DFT results

r2SCAN ΔSCF on HSE06 geometries gives an N atom (bonded to 2 Si at 1.69 to 1.79 Å and 2 Al at 1.88 to 1.94 Å; 0.4 Å into the amorphous Si3N4 from the interface) in a stack of amorphous Al2O3 on an amorphous Si3N4 substrate (remark: atoms' shifts narrowly missed their lab check; one small model of the interface) a core-level N 1s binding-energy shift (relative to the mean line inside the amorphous Si3N4) of 0.73 eV. r2SCAN ΔSCF on r2SCAN+rVV10 geometries predicts that an N atom (in C8H24N4Ta; bonded to 2 C and Ta; N-C 1.45 to 1.46 Å, N-Ta 2.01 Å) of reacted Ta(NMe2)5 (split into C8H24N4Ta (on Al and Ru), C2H5N (on Al and Ru) and H (on Ru)) on pristine RuAl(110) (areal coverage of 1.00 per square nanometer) (remark: not checked against measurements; other products may be lower) has a core-level N 1s binding-energy shift (relative to N bonded to 2 C and Ta in gaseous Ta(NMe2)5, the mean over its unlike such atoms, after adding the adsorbate-free surface's work function) of 0.28 eV, an initial-state part of the N 1s shift (relative to N bonded to 2 C and Ta in gaseous Ta(NMe2)5, the mean over its unlike such atoms, after adding the adsorbate-free surface's work function) of 2.14 eV and a final-state (screening) part of the N 1s shift (relative to N bonded to 2 C and Ta in gaseous Ta(NMe2)5, the mean over its unlike such atoms, after adding the adsorbate-free surface's work function) of -1.86 eV. PBEsol ΔSCF on r2SCAN+rVV10 geometries predicts that an N atom (bonded to 2 C and Mo, and to Al of the surface) of intact adsorbed Mo(NMe2)4 on amorphous Al2O3 surface with OH at an areal density of 7.2 nm⁻² (areal coverage of 0.90 per square nanometer) (remark: not checked against measurements; one small patch, and a learned potential made the glass; the surface is metastable, as it has a lower form; at best metastable, as a reacted form is lower) has a core-level N 1s binding-energy shift (relative to N bonded to 2 C and Mo in gaseous Mo(NMe2)4) of 0.54 eV. PBEsol ΔSCF on r2SCAN+rVV10 geometries predicts that an N atom (bonded to 2 C and Hf, and to Si of the surface; one of 3 alike) of intact adsorbed Hf(NMe2)4 on pristine CoSi2(111) terminated by a complete Si–Co–Si triple layer (areal coverage of 0.91 per square nanometer) (remark: not checked against measurements) has a core-level N 1s binding-energy shift (relative to N bonded to 2 C and Hf in gaseous Hf(NMe2)4, after adding the adsorbate-free surface's work function) of 1.21 eV. HSE06 ΔSCF on r2SCAN geometries gives C on N's site next to a vacancy of N in BN (space group F-43m) (charge 0, atom: N with 4 B at 1.55 to 1.58 Å, 2.6 Å from the defect) (remark: such values missed their lab check) a core-level N 1s binding-energy shift (relative to the perfect crystal) of -0.32 eV. r2SCAN ΔSCF on r2SCAN+rVV10 geometries predicts that an N atom (bonded to 2 C and Si; accepting an H bond from O) of intact adsorbed SiMe2(NMe2)2 on hydroxylated monoclinic HfO2(-111) surface (2.3 terminal OH/nm², 2.3 bridging OH/nm²) (areal coverage of 0.76 per square nanometer) (remark: not checked against measurements) has a core-level N 1s binding-energy shift (relative to N bonded to 2 C and Si in gaseous SiMe2(NMe2)2) of 0.16 eV, an initial-state part of the N 1s shift (relative to N bonded to 2 C and Si in gaseous SiMe2(NMe2)2) of 1.21 eV and a final-state (screening) part of the N 1s shift (relative to N bonded to 2 C and Si in gaseous SiMe2(NMe2)2) of -1.05 eV. r2SCAN ΔSCF predicts that the O_N-B_Al complex in aluminum nitride (AlN) (charge +1, atom: N with 1 B at 1.53 Å and 3 Al at 1.96 to 1.98 Å, 1.5 Å from the defect) (remark: such values missed their lab check) has a core-level N 1s binding-energy shift (relative to the perfect crystal) of 1.30 eV, an initial-state part of the N 1s shift (relative to the perfect crystal) of 1.35 eV and a final-state (screening) part of the N 1s shift (relative to the perfect crystal) of -0.05 eV. HSE06 ΔSCF predicts that an N atom (bonded to 2 Si at 1.74 to 1.75 Å and 1 Ga at 1.92 Å; 3.0 Å from the defect's centre; 1.1 Å into the amorphous Si3N4 from the interface at the Ga face (0001) of GaN) at an N vacancy (charge 0; spin moment 1 μB; 1.4 Å into the GaN from the interface at the Ga face (0001) of GaN) in a stack of Si3N4/GaN system (polar GaN orientations) (remark: atoms' shifts narrowly missed their lab check; one small model of the interface; the mean of any spin-split line; includes this model's interface dipole) has a core-level N 1s binding-energy shift (relative to the mean line inside the GaN without the defect) of -0.25 eV. RPBE ΔSCF on r2SCAN+rVV10 geometries gives an N atom (bonded to 2 C and Zr; N-C 1.37 to 1.45 Å, N-Zr 2.15 Å; one of 2 alike) of intact adsorbed ZrCp(NMe2)3 on Ir(111) surface with a 1/4 ML (2×2) oxygen overlayer in fcc hollow sites (areal coverage of 0.98 per square nanometer) (remark: not checked against measurements) a core-level N 1s binding-energy shift (relative to N bonded to 2 C and Zr in gaseous ZrCp(NMe2)3, after adding the adsorbate-free surface's work function) of 0.02 eV. PBEsol ΔSCF on r2SCAN geometries gives an N atom (bonded to 4 Ti at 1.98 to 2.18 Å; 2.2 Å from the defect's centre; in the electrode's outer plane) at a Ti vacancy (in the electrode's outer plane) in a stack of monoclinic ZrO2(010) sandwiched between TiN(001) electrodes with an excess of 5.5 O atoms/nm² (remark: atoms' shifts narrowly missed their lab check; one small model of the interface; includes a wider rearrangement of the stack; atoms move off their sites) a core-level N 1s binding-energy shift (relative to the same atom without the defect) of -0.53 eV, an initial-state part of the N 1s shift (relative to the same atom without the defect) of -0.57 eV and a final-state (screening) part of the N 1s shift (relative to the same atom without the defect) of 0.04 eV. HSE06 ΔSCF on r2SCAN geometries gives N on Ge's site next to interstitial H in diamond-cubic Ge (space group Fd-3m) (at the measured lattice, charge 0, atom: N with 1 H at 1.06 Å and 3 Ge at 2.08 Å, part of the defect) (remark: such values missed their lab check; one k-point can split like atoms by about 0.3 eV) a core-level N 1s binding-energy shift (relative to N on Ge's site at charge -1) of 1.29 eV. PBEsol ΔSCF on r2SCAN geometries gives the point defect As_Si in beta-Si3N4 (space group P63/m) (charge -1, atom: N with 2 Si at 1.62 Å, 1.8 Å from the defect) (remark: such values missed their lab check) a core-level N 1s binding-energy shift (relative to the same site in the perfect crystal) of -2.93 eV and a core-level N 1s binding-energy shift (relative to the mean over N's sites in the perfect crystal) of -3.22 eV. HSE06 ΔSCF on r2SCAN+rVV10 geometries predicts that an N atom (bonded to H and 2 C, and to Ga of the surface; donating an H bond to O) of intact adsorbed HNMe2 on amorphous InGaZnO4 surface with OH at an areal density of 6.9 nm⁻² (areal coverage of 0.86 per square nanometer) (remark: not checked against measurements; one small patch, and a learned potential made the glass; the surface is metastable, as it has a lower form) has a core-level N 1s binding-energy shift (relative to N bonded to H and 2 C in gaseous HNMe2) of 0.25 eV. r2SCAN ΔSCF on r2SCAN+rVV10 geometries predicts that an N atom (in C6H19GaN3; bonded to H, 2 C and Ga; donating an H bond to O) of reacted Ga(NMe2)3 (turned into C6H19GaN3 (with H from the slab, on O)) on α-cristobalite SiO2(101) with 4.9 single silanols per nm² (coverage 0.61 per nm²) (remark: not checked against measurements; other products may be lower) has a core-level N 1s binding-energy shift (relative to N bonded to 2 C and Ga in gaseous Ga(NMe2)3) of 2.87 eV, an initial-state part of the N 1s shift (relative to N bonded to 2 C and Ga in gaseous Ga(NMe2)3) of 3.18 eV and a final-state (screening) part of the N 1s shift (relative to N bonded to 2 C and Ga in gaseous Ga(NMe2)3) of -0.31 eV. PBEsol ΔSCF on r2SCAN+rVV10 geometries gives an N atom (bonded to 2 N, and to Ru of the surface) of intact adsorbed benzotriazole on Ru(0001) (clean surface) (areal coverage of 0.99 per square nanometer) (remark: not checked against measurements) a core-level N 1s binding-energy shift (relative to N bonded to 2 N in gaseous benzotriazole, after adding the adsorbate-free surface's work function) of -1.65 eV. PBEsol ΔSCF on r2SCAN+rVV10 geometries predicts that an N atom (in C6H18N3O3Zr; bonded to 2 C and Zr, and to Zr of the surface; one of 2 alike) of the adsorbed product of the step O-Zr(NMe2)3* + O3 → O-Zr(NMe2)2(NMeCH2-OOOH)* (earlier: Zr(NMe2)4 binds at O-H and loses NMe2 as HNMe2) on hydroxylated (-111) surface of monoclinic ZrO2 with 4.5 bridging OH groups per nm² (areal coverage of 0.75 per square nanometer) (remark: not checked against measurements; the product may have lower forms) has a core-level N 1s binding-energy shift (relative to N bonded to 2 C and Zr in gaseous Zr(NMe2)4) of -0.07 eV.